First-principles data

Cl in an interstitial position in rhombohedral molybdenum disulfide (under the most favourable growth conditions for the dopant, Δμ_Cl = -1.2 eV relative to the elemental phase) was studied in r2SCAN+rVV10 with HSE06 band edges (remark: a lower state may be missing; not converged with the cell's size; not checked against measurements), where its formation energy with Fermi level at valence band top (charge +1) equals 3.41 eV, its formation energy with Fermi level at valence band top (charge 0) equals 4.30 eV, its formation energy with Fermi level at valence band top (charge -1) equals 4.88 eV and its formation energy with Fermi level in mid gap equals 4.13 eV.

Within r2SCAN with HSE06 band edges, Mg in an interstitial position in α-quartz silica in #154 (under the most favourable growth conditions for the dopant, Δμ_Mg = -1.75 eV relative to the elemental phase) (remark: a lower state may be missing; not checked against measurements) is found to have a formation energy with Fermi level at valence band top (charge +1) of -0.60 eV and a formation energy with Fermi level at valence band top (charge 0) of 4.56 eV.

Ni in an interstitial position in gallium arsenide (GaAs) (under the most favourable growth conditions for the dopant, Δμ_Ni = -0.27 eV relative to the elemental phase) was studied in r2SCAN with HSE06 band edges (remark: a lower state may be missing; the defect may not keep this charge in a larger cell; not checked against measurements), where its formation energy with Fermi level at valence band top (charge +3) equals 2.45 eV and its formation energy with Fermi level at valence band top (charge +2) equals 2.10 eV.

Within r2SCAN with HSE06 band edges, Ni in an interstitial position in monoclinic GaAl7N8 in #8 (ordered phase of the alloy, optimal growth conditions for incorporation, Ni chemical potential -0.66 eV relative to its elemental reference) (remark: a lower state may be missing; an unsure finite-size correction; not checked against measurements) is found to have a formation energy with Fermi level at valence band top (charge +4) of 2.09 eV and a formation energy with Fermi level at valence band top (charge +3) of 1.57 eV.

Ar in an interstitial position in ferroelectric lithium tantalate in #161 (under the most favourable growth conditions for the dopant, Δμ_Ar = 0 eV relative to the elemental phase) was studied in r2SCAN with HSE06 band edges (remark: a lower state may be missing; not checked against measurements), where its formation energy with Fermi level at valence band top (charge +1) equals 3.28 eV.

Pd at the Zn position in zinc oxide (ZnO) (dopant-favourable growth limit, (Δμ_Pd, Δμ_Zn) = (-0.08, -2.18) eV with respect to the elements) was studied in r2SCAN with HSE06 band edges (remark: a lower state may be missing; not checked against measurements), where its formation energy with Fermi level at valence band top (charge +2) equals 0.90 eV.

Within r2SCAN with HSE06 band edges + a hydrogenic model with r2SCAN's band mass, Cl at the O position in alpha-gallium oxide in #167 (dopant-favourable growth limit, (Δμ_Cl, Δμ_O) = (-1.77, -3.34) eV with respect to the elements) (remark: not converged with the cell's size; not checked against measurements) is found to have a formation energy with Fermi level at valence band top (charge 0) of 3.86 eV.

Se on As's site in zinc-blende InAs in F-43m (in the growth that favours it most, with chemical potentials relative to the elements of -1.31 eV for Se and -0.72 eV for As) was studied in r2SCAN+rVV10 with HSE06 band edges (remark: not checked against measurements), where its formation energy with Fermi level at valence band top (charge +1) equals -0.52 eV and its formation energy with Fermi level in mid gap equals -0.30 eV.